Task: estimate the PBEsol result for polar orthorhombic (space group No. 29) HfO2 with Sn on 3.12% of cation sites and uncompensated V_O on 1.56% of the O sublattice (no applied stress, one quasirandom Hf31SnO63 supercell, single-domain homogeneous reversal, Pbcm-mediated, O crossing from one side of the cation planes to the other) (remark: not checked against measurements).
Answer: polarization switching barrier 158.3 meV per formula unit, energy of the switched state relative to the initial state, with the dopant sites unchanged -0.1 meV per formula unit and P_sp (half the switching charge along c) 67.1 μC/cm2

Q: What does r²SCAN+rVV10 give for wurtzite GaN with Y on 25% of the cation sites (stress-free, one quasi-random Ga36Y12N48 cell, uniform polarization reversal through the layered hexagonal structure) (remark: not checked against measurements)?
A: The polarization switching barrier is 311.0 meV per formula unit and the energy of the switched state relative to the initial state, with the dopant sites unchanged is 9.7 meV per formula unit.

Task: estimate the RPA@r²SCAN on r²SCAN+rVV10 geometries result for Pca2₁ HfO2 ((001) film, -1% biaxial strain, homogeneous switching via Pbcm with O crossing the cation planes) (remark: not checked against measurements).
Answer: polarization switching barrier 183.4 meV per formula unit

Task: estimate the HSE06 on r²SCAN+rVV10 geometries result for HfO2 (polar orthorhombic, No. 29) doped with Al and Nb on 3.12% and 3.12% of the cation sites respectively (no applied stress, Hf30AlNbO64 quasirandom supercell (one configuration), homogeneous reversal via polar-spacer layer interchange) (remark: not checked against measurements; may be too low, as this method's own top may lie elsewhere).
Answer: polarization switching barrier 25.7 meV per formula unit

Q: What does HSE06 on r²SCAN+rVV10 geometries give for lutetium-doped wurtzite GaN (16.7% of cation sites) ((0001) epitaxial film, -2% biaxial strain, alloy modeled by one Ga40Lu8N48 SQS, polarization reversal of 48 formula units along the lowest path found without constraints) (remark: not checked against measurements)?
A: The polarization switching barrier is 96.0 meV per formula unit.

Task: estimate the r2SCAN result for indium-doped wurtzite AlN (8.33% of cation sites) ((0001) epitaxial film, -2% biaxial strain, alloy modeled by one Al44In4N48 SQS, polarization reversal of 48 formula units along the lowest path found without constraints) (remark: not checked against measurements).
Answer: polarization switching barrier 95.7 meV per formula unit

Task: estimate the r²SCAN+rVV10 result for wz-AlN:Zn,Hf with 8.33% Zn and 8.33% Hf as percentages of all cation sites (0 GPa, one Al40Zn4Hf4N48 quasirandom supercell, lowest of the unconstrained ferroelectric switching paths found, 48 formula units) (remark: not checked against measurements).
Answer: polarization switching barrier 83.5 meV per formula unit

Task: estimate the LDA result for wurtzite GaN:Zn (6.25% of cation sites) with compensating N vacancies (2.08% of N sites) (0 GPa, one Ga45Zn3N47 quasirandom supercell, lowest of the unconstrained ferroelectric switching paths found, 48 formula units) (remark: not checked against measurements).
Answer: polarization switching barrier 110.6 meV per formula unit

Q: What does PBEsol give for HfO2 (polar orthorhombic, No. 29) doped with Sc and Ta on 12.5% and 12.5% of the cation sites respectively (no applied stress, Hf24Sc4Ta4O64 quasirandom supercell (one configuration), homogeneous reversal via polar-spacer layer interchange) (remark: not checked against measurements)?
A: The polarization switching barrier is 73.4 meV per formula unit, the energy of the switched state relative to the initial state, with the dopant sites unchanged is 2.1 meV per formula unit and the P_sp (half the switching charge along c) is 55.0 μC/cm2.

Q: What does LDA give for lutetium-doped wurtzite Al0.75Sc0.25N (12.5% of cation sites) (0 GPa, one Al30Sc12Lu6N48 quasirandom supercell, lowest of the unconstrained ferroelectric switching paths found, 48 formula units) (remark: not checked against measurements)?
A: The polarization switching barrier is 54.6 meV per formula unit.

Q: What does r2SCAN give for magnesium-doped wurtzite ZnO (66.7% of cation sites) ((0001) epitaxial film, -1% biaxial strain, alloy modeled by one Mg32Zn16O48 SQS, polarization reversal of 48 formula units along the lowest path found without constraints) (remark: not checked against measurements)?
A: The polarization switching barrier is 60.4 meV per formula unit.

Q: What does r2SCAN give for boron-doped wurtzite AlN (6.25% of cation sites) (zero stress, one Al45B3N48 SQS supercell, coherent switching path through the planar layered-hexagonal structure) (remark: not checked against measurements)?
A: The polarization switching barrier is 272.6 meV per formula unit and the energy of the switched state relative to the initial state, with the dopant sites unchanged is 0.0 meV per formula unit.

Task: estimate the LDA result for vacancy-compensated Gd-doped Pca2₁ Hf0.5Zr0.5O2, Gd on 6.25% of cation sites and vacancies on 1.56% of O sites (film orientation (001), biaxial strain -3%, one Hf15Zr15Gd2O63 SQS, switching path: uniform, polar ↔ spacer layer swap) (remark: not checked against measurements).
Answer: polarization switching barrier 44.2 meV per formula unit, energy of the switched state relative to the initial state, with the dopant sites unchanged 28.9 meV per formula unit and P_sp (half the switching charge along c) 58.1 μC/cm2

Task: estimate the HSE06 on r²SCAN+rVV10 geometries result for polar orthorhombic (Pca2_1) ZrO2, Gd on 6.25% of cation sites, Ge on 3.12% of cation sites, compensating O vacancies on 1.56% of O sites (no applied stress, Zr29Gd2GeO63 quasirandom supercell (one configuration), homogeneous reversal via polar-spacer layer interchange) (remark: not checked against measurements).
Answer: polarization switching barrier 27.4 meV per formula unit

Q: What does LDA give for gallium-doped wurtzite AlN (83.3% of cation sites) (zero stress, one Ga40Al8N48 SQS supercell, coherent switching path through the planar layered-hexagonal structure) (remark: not checked against measurements)?
A: The polarization switching barrier is 454.1 meV per formula unit and the energy of the switched state relative to the initial state, with the dopant sites unchanged is 0.0 meV per formula unit.

Q: What does r²SCAN+rVV10 give for wurtzite AlN with Si on 12.5% of the cation sites and compensating vacancies on 4.17% of the cation sites (stress-free, one quasi-random Al40Si6N48 cell, lowest unconstrained path found for polarization reversal in 48 formula units) (remark: not checked against measurements)?
A: The polarization switching barrier is 82.3 meV per formula unit.

Q: What does r²SCAN+rVV10 give for polar orthorhombic (Pca21) ZrO2 with 12.5% Ce on the cation sites, the dopants clustered on neighbouring sites (Zr28Ce4O64 cell at zero stress, coherent polarization reversal in which polar layers become spacers and vice versa) (remark: not checked against measurements)?
A: The polarization switching barrier is 21.7 meV per formula unit, the energy of the switched state relative to the initial state, with the dopant sites unchanged is 7.9 meV per formula unit and the P_sp (half the switching charge along c) is 45.9 μC/cm2.

Task: estimate the r²SCAN+rVV10 result for vacancy-compensated Ba-doped Pca2₁ HfO2, Ba on 3.12% of cation sites and vacancies on 1.56% of O sites ((111) thin film, in-plane biaxial strain -3%, one Hf31BaO63 quasirandom supercell, homogeneous ferroelectric switching with the path passing through the tetragonal polymorph) (remark: not checked against measurements; the tetragonal structure is no minimum here, so the path may pass by others).
Answer: polarization switching barrier 93.5 meV per formula unit, energy of the switched state relative to the initial state, with the dopant sites unchanged 84.6 meV per formula unit, P_sp (half the switching charge along c) 56.2 μC/cm2 and out-of-plane spontaneous polarization 33.9 μC/cm2

Q: What does LDA give for polar orthorhombic Hf0.5Zr0.5O2 (space group 29) with a cation-site Ti fraction of 6.25% ((111) epitaxial film, +2% biaxial strain, alloy modeled by one Hf15Zr15Ti2O64 SQS, polarization reversal of 32 formula units along the lowest path found without constraints) (remark: not checked against measurements)?
A: The polarization switching barrier is 33.3 meV per formula unit.

Q: What does PBEsol give for wurtzite AlN with Ge on 18.8% of the cation sites and compensating vacancies on 6.25% of the cation sites (stress-free, one quasi-random Al36Ge9N48 cell, uniform polarization reversal through the layered hexagonal structure) (remark: not checked against measurements)?
A: The polarization switching barrier is 190.4 meV per formula unit, the energy of the switched state relative to the initial state, with the dopant sites unchanged is 9.9 meV per formula unit and the P_sp (half the switching charge along c) is 134.6 μC/cm2.

Q: What does r²SCAN+rVV10 give for polar orthorhombic (Pca21) Hf0.5Zr0.5O2 with Y on 6.25% of the cation sites and F on 3.12% of the anion sites (no applied stress, one quasirandom Hf15Zr15Y2O62F2 supercell, single-domain homogeneous reversal, Pbcm-mediated, O crossing from one side of the cation planes to the other) (remark: not checked against measurements)?
A: The polarization switching barrier is 141.2 meV per formula unit, the energy of the switched state relative to the initial state, with the dopant sites unchanged is 0.9 meV per formula unit and the P_sp (half the switching charge along c) is 65.2 μC/cm2.

Task: estimate the HSE06 on r²SCAN+rVV10 geometries result for vacancy-compensated Cd-doped Pca2₁ ZrO2, Cd on 3.12% of cation sites and vacancies on 1.56% of O sites (no applied stress, one quasirandom Zr31CdO63 supercell, single-domain homogeneous reversal, Pbcm-mediated, O crossing from one side of the cation planes to the other) (remark: not checked against measurements).
Answer: polarization switching barrier 161.5 meV per formula unit

Task: estimate the r2SCAN result for wz-GaN:Zn,Ti with 8.33% Zn and 8.33% Ti as percentages of all cation sites (0 GPa, one Ga40Zn4Ti4N48 quasirandom supercell, lowest of the unconstrained ferroelectric switching paths found, 48 formula units) (remark: not checked against measurements).
Answer: polarization switching barrier 98.9 meV per formula unit

Task: estimate the HSE06 on r²SCAN+rVV10 geometries result for polar orthorhombic (Pca2_1) HfO2, La on 3.12% of cation sites, Gd on 3.12% of cation sites, compensating O vacancies on 1.56% of O sites (no applied stress, Hf30LaGdO63 quasirandom supercell (one configuration), homogeneous reversal via polar-spacer layer interchange) (remark: not checked against measurements; may be too low, as this method's own top may lie elsewhere; another path to the same state is lower).
Answer: polarization switching barrier 47.2 meV per formula unit

Task: estimate the PBEsol result for vacancy-compensated Sc-doped Pca2₁ ZrO2, Sc on 6.25% of cation sites and vacancies on 1.56% of O sites ((111) thin film, in-plane biaxial strain -2%, one Zr30Sc2O63 quasirandom supercell, homogeneous ferroelectric switching with the path passing through the tetragonal polymorph) (remark: not checked against measurements; probably an upper bound).
Answer: polarization switching barrier 22.9 meV per formula unit

Q: What does r²SCAN+rVV10 give for polar orthorhombic (Pca21) ZrO2 with Al on 6.25% of the cation sites, compensating vacancies on 1.56% of the O sites and uncompensated vacancies on 3.12% of the O sites (stress-free, one quasi-random Zr30Al2O61 cell, lowest unconstrained path found for polarization reversal in 32 formula units) (remark: not checked against measurements; the saddle is unconfirmed; a path that begins at a vacancy wasn't tried)?
A: The polarization switching barrier is 86.7 meV per formula unit.

Q: What does r2SCAN give for polar orthorhombic (Pca21) ZrO2 with Si on 6.25% of the cation sites ((001) film at -2% biaxial strain, one quasi-random Zr30Si2O64 cell, uniform polarization reversal with the polar and spacer layers swapping roles) (remark: not checked against measurements)?
A: The polarization switching barrier is 13.5 meV per formula unit, the energy of the switched state relative to the initial state, with the dopant sites unchanged is -3.8 meV per formula unit and the P_sp (half the switching charge along c) is 38.7 μC/cm2.

Q: What does r²SCAN+rVV10 give for wz-GaN:Sr,Ti with 12.5% Sr and 12.5% Ti as percentages of all cation sites (0 GPa, one Ga36Sr6Ti6N48 quasirandom supercell, lowest of the unconstrained ferroelectric switching paths found, 48 formula units) (remark: not checked against measurements)?
A: The polarization switching barrier is 80.0 meV per formula unit.

Q: What does HSE06 on r²SCAN+rVV10 geometries give for vacancy-compensated Mg-doped Pca2₁ HfO2, Mg on 3.12% of cation sites and vacancies on 1.56% of O sites ((001) epitaxial film, +3% biaxial strain, alloy modeled by one Hf31MgO63 SQS, polarization reversal of 32 formula units along the lowest path found without constraints) (remark: not checked against measurements; the path passes a structure below both polar states; its saddle is one of uniform reversal)?
A: The polarization switching barrier is 7.7 meV per formula unit.

Q: What does r²SCAN+rVV10 give for wurtzite GaN with Y on 8.33% of the cation sites ((0001) film at 0% biaxial strain, one quasi-random Ga44Y4N48 cell, uniform polarization reversal through the layered hexagonal structure) (remark: not checked against measurements)?
A: The polarization switching barrier is 507.9 meV per formula unit and the energy of the switched state relative to the initial state, with the dopant sites unchanged is 0.4 meV per formula unit.

Q: What does HSE06 on r²SCAN+rVV10 geometries give for vacancy-compensated Mg-doped Pca2₁ ZrO2, Mg on 3.12% of cation sites and vacancies on 1.56% of O sites ((111) epitaxial film, -1% biaxial strain, alloy modeled by one Zr31MgO63 SQS, polarization reversal of 32 formula units along the lowest path found without constraints) (remark: not checked against measurements)?
A: The polarization switching barrier is 26.3 meV per formula unit.

Task: estimate the PBEsol result for boron-doped wurtzite Al0.67Sc0.33N (2.08% of cation sites) (zero stress, one Al31Sc16BN48 SQS supercell, coherent switching path through the planar layered-hexagonal structure) (remark: not checked against measurements).
Answer: polarization switching barrier 65.5 meV per formula unit and energy of the switched state relative to the initial state, with the dopant sites unchanged 3.0 meV per formula unit